First-principles data

We ran r2SCAN+rVV10 on LiAgNb2O6 [Cc] and found that its ΔEf is -2.45 eV/atom.
When MoRuP [Pnma] is calculated with r2SCAN, the ΔEf is -0.56 eV/atom.
We ran r2SCAN on MgZr2N3 [I4/mmm] and found that its ΔEf is -1.72 eV/atom.
When YScSn6 [Fm-3m] is calculated with r2SCAN, the ΔEf is -0.30 eV/atom.
We ran r2SCAN on Tl4ZnB4O9 [C2] and found that its ΔEf is -1.88 eV/atom.
When ScSn3 [Pm-3m] is calculated with r2SCAN, the ΔEf is -0.21 eV/atom.
When half-Heusler LiMgP [F-43m] is calculated with r2SCAN, the ΔEf is -0.91 eV/atom.
When Na8Pd3As [P3m1] (NSP calculation) is calculated with r2SCAN, the ΔEf is -0.17 eV/atom.
We ran r2SCAN+D4 on NbO2(ClO2) [P2_1] and found that its ΔEf is -1.53 eV/atom.
When KBa2Au3 [P-3m1] is calculated with PBE, the ΔEf is -0.59 eV/atom.
We ran r2SCAN+rVV10 on Na2CrAs [Cmcm] and found that its ΔEf is -0.26 eV/atom.
We ran r2SCAN+rVV10 on PbLaCuS3 [Cmcm] and found that its ΔEf is -1.31 eV/atom.
We ran r2SCAN+rVV10 on RbZrS2F [P2_1/m] and found that its ΔEf is -2.39 eV/atom.
When LuNiCdIn4 [P4/mmm] is calculated with r2SCAN, the ΔEf is -0.33 eV/atom.
When Ba2CdAs2 [Cmc2_1] is calculated with HSE06, the ΔEf is -1.09 eV/atom.
When Tl3BiSe3 [R3m] is calculated with r2SCAN, the ΔEf is -0.43 eV/atom.
When K2HfO3 [P63/mcm] is calculated with r2SCAN+rVV10, the ΔEf is -2.68 eV/atom.
When SrAu2 [Imma] is calculated with r2SCAN, the ΔEf is -0.79 eV/atom.
When Ti2Sn [P21/m] is calculated with r2SCAN, the ΔEf is -0.34 eV/atom.
When Ca2La2O(BO3)2F2 [P-62m] is calculated with r2SCAN, the ΔEf is -3.47 eV/atom.
We ran r2SCAN+D4 on RhTe3 [C2/m] and found that its ΔEf is -0.30 eV/atom.
We ran PBEsol on ScRuSb [F-43m] and found that its ΔEf is -0.52 eV/atom.
We ran HSE06 on LiLuS2 [R-3m] and found that its ΔEf is -2.02 eV/atom.
We ran r2SCAN on Na6SnAs [P-6m2] and found that its ΔEf is -0.35 eV/atom.
We ran optB86b-vdW on Ge3As4 [I-42m] and found that its ΔEf is 0.01 eV/atom.
We ran r2SCAN on RbCdScTe3 [R3m] and found that its ΔEf is -1.15 eV/atom.
We ran r2SCAN on LaTc2Si2 [I4/mmm] and found that its ΔEf is -0.62 eV/atom.
When CuAlSi2P4 [I-4] is calculated with HSE06, the ΔEf is -0.40 eV/atom.
We ran r2SCAN on K2Zn(CO3)2 [R-3m] and found that its ΔEf is -1.75 eV/atom.
When scandium monocarbide (ScC) [Immm] is calculated with r2SCAN, the ΔEf is -0.53 eV/atom.
When CsHgScSe3 [P2_1/m] is calculated with r2SCAN+rVV10, the ΔEf is -1.31 eV/atom.
When Th3ScSn3Bi [R3m] is calculated with r2SCAN, the ΔEf is -0.66 eV/atom.